Simulation summary

Formula & Space group & Case & Functional & Remark & Result \\
\hline
cubic Nb₆WAl & Pm3̄ & Cd atom occupying an Al lattice site, 1 out of 4 & r2SCAN & - & density of states within about 0.4 eV of the Fermi energy 0.823 states/eV per atom \\
tetragonal CrIr₂Zn & P4/mmm & neutral missing Ir atom, supercell size: 32 atoms & r2SCAN & - & density of states within about 0.4 eV of the Fermi energy 0.712 states/eV per atom \\
tetragonal Rh₂AgZn₃ & P4/mmm & neutral missing Rh atom, supercell size: 24 atoms & r2SCAN & - & mean radial shift ⟨Δr⟩ of the defect's first neighbours (negative if inward) -0.038 Å; max. displacement of host atoms 0.103 Å \\
orthorhombic Pt₅Zn₃ & Cmmm & - & OFR2 & doubtful: it includes the strain energy of another functional's geometry & ΔH_f -0.45 eV atom⁻¹ \\
Ba2MgRuO6 & Fm-3m & Sn substituting for Mg, 1 in 4 & HSE06 & not the ground state; doubtful: the run may have ended in a false, metastable or unconverged electronic or spin state & density of states within about 0.4 eV of the Fermi energy 0.103 states/eV per atom; spin polarization around the Fermi energy 99.96 % \\
cubic NbW₂Mo & F4̄3m & - & PBEsol & - & elastic stiffness coefficient c44 108.1 GPa; Poisson's ratio (Voigt–Reuss–Hill average) 0.304; longitudinal sound speed in the polycrystalline material 5.546 km s⁻¹; transverse wave speed c_T in a polycrystalline solid 2.944 km s⁻¹; Debye temperature (elastic) 389.1 K \\
monoclinic ordered CsNa₁.₅Li₀.₅As & Pm & K atom occupying a Na lattice site (next to 3 As, 1 Li and 2 Na), 1 out of 12 & r2SCAN & - & computed widest gap in the density of states around E_F 0.750 eV; computed energy gap between occupied and unoccupied states 0.750 eV \\
orthorhombic TaVO₅ & Pnma & Zn atom occupying a vanadium lattice site, 1 out of 4 & r2SCAN & - & unit cell dimension a 12.06 Å; lattice parameter b 5.571 Å; c-axis lattice parameter 7.019 Å; mean dopant–neighbour distance over the 4 closest atoms 1.890 Å; ΔV_atom/V_atom 2.357 % \\
monoclinic ordered In₀.₇₅Ga₀.₂₅Se₀.₅S₀.₅ & Cm & neutral missing In atom (next to 1 Ga, 1 S and 2 Se), supercell size: 24 atoms & r2SCAN+D3(BJ) & - & mean radial shift ⟨Δr⟩ of the defect's first neighbours (negative if inward) 0.224 Å; max. displacement of host atoms 0.727 Å \\
rhombohedral La₄ZnAl₂ (101̄1) & R3̄m & 13.4 Å thick layer & PBEsol & - & density of states within about 0.2 eV of the Fermi energy 1.064 states/eV per atom \\
orthorhombic SrLaAgSTe₂ (010) & Cmcm & 7.2 Å thick layer & PBEsol & - & surface energy σ 0.53 J/m2 \\
orthorhombic CuBSSe & I2₁2₁2₁ & - & PBEsol & - & hole effective mass m_h* harmonically averaged over directions 0.606 mₑ; polycrystalline shear modulus in the Voigt-Reuss-Hill approximation 57.99 GPa; isotropic Young's modulus in the Voigt–Reuss–Hill (VRH) scheme 148.7 GPa; Poisson's ratio (Voigt–Reuss–Hill average) 0.282; longitudinal sound speed in the polycrystalline material 6.112 km s⁻¹; transverse wave speed c_T in a polycrystalline solid 3.369 km s⁻¹ \\
Sc5O2 & P-1 & - & r2SCAN & - & density of states within about 0.4 eV of the Fermi energy 0.990 states/eV per atom \\
tetragonal BaSr₄Ca₄ & I4/mmm & K atom occupying a Sr lattice site, 1 out of 12 & HSE06 & - & substitution energy 0.46 eV \\
monoclinic ordered In₀.₂₅Ga₀.₇₅As₀.₂₅Sb₀.₇₅ & Cm & neutral missing In atom, 32-atom cell, chemical potentials of the pure elements & r2SCAN & - & formation energy 0.59 eV \\
tetragonal SrCu₄Sn₂ (101) & I4/mcm & 8.4 Å thick layer & PBEsol & - & work function φ 3.93 eV \\
monoclinic Au₃Ag₄ (001) & C2/m & 12.5 Å thick layer & r2SCAN-L & doubtful: it includes the strain energy of another functional's geometry & surface energy σ 0.79 J/m2 \\
TaPd2Zn & P4/mmm & - & PBEsol & - & density of states within about 0.2 eV of the Fermi energy 0.474 states/eV per atom; average Fermi velocity 5.362 10⁵ m/s; polycrystalline shear modulus in the Voigt-Reuss-Hill approximation 80.95 GPa; isotropic Young's modulus in the Voigt–Reuss–Hill (VRH) scheme 213.3 GPa; elastic stiffness coefficient c11 333.0 GPa; elastic stiffness coefficient c12 103.6 GPa \\
tetragonal BaGaSbF (100) & P4/nmm & 9.6 Å thick layer & TM & - & electron affinity (EA) 3.10 eV \\
CdSiAs2 & P-4m2 & B substituting for Si, 1 in 8 & SOGGA & - & density of states within about 0.4 eV of the Fermi energy 0.244 states/eV per atom \\
Nb4InC2P & P-6m2 & (11-20) surface, 6.4 Å film & r2SCAN & - & surface energy σ 2.42 J/m2 \\
triclinic InGa₂As₃ & P1 & Sn atom occupying an In lattice site, 1 out of 6 & PBEsol & doubtful & substitution energy 0.51 eV \\
monoclinic ordered Hf₀.₄Zr₀.₆S₁.₄Se₀.₆ & Cm & 2D sheet, 1-layer-thick film & r2SCAN+D3(BJ) & - & cleaving energy 0.33 J/m2 \\
tetragonal SrCoSi (100) & P4/nmm & 9.7 Å thick layer & LDA & - & density of states within about 0.2 eV of the Fermi energy 0.835 states/eV per atom \\